* divanadium nitride (V2N) (P-31m), Ge solute, element-rich limits at μi = μi(pure element) or where a vacancy formation energy reaches zero, other compounds neglected: RPBE on r2SCAN geometries (remark: the same calculation in r2SCAN missed its lab check; this route is in doubt) activation energy for V-vacancy-mediated diffusion at equilibrium under V-rich conditions, referenced to the most stable site 4.82 eV, equilibrium Ea for V-vacancy-assisted diffusion from the ground-state site, N-rich 3.35 eV